- amorphous phase of InGaZnO4 (3 K/ps quench), O atom (bonded to 2 In and 1 Ga; 3.22 Å from the defect) at an O vacancy (charge 0; the missing O was bonded to 2 In and 1 Zn; nearest metals Zn at 1.6 Å, In at 1.9 Å, In at 1.9 Å, Ga at 3.3 Å and Zn at 3.6 Å): HSE06 on r2SCAN geometries (remark: such values missed their lab check; a learned potential made the glass) ¹⁷O C_Q 6.01 MHz